Simulation summary

211 MAX phase Ta₂AlC, manganese-on-aluminum substitution (Mn_Al), Mn doping level: 12.5% / LDA / DOS near E_F (about ±0.4 eV) 0.388 states/eV per atom / spin polarization around the Fermi energy -0.05 % / net spin magnetisation per cell 2.736 Bohr magnetons / maximum site-projected spin moment 2.693 Bohr magnetons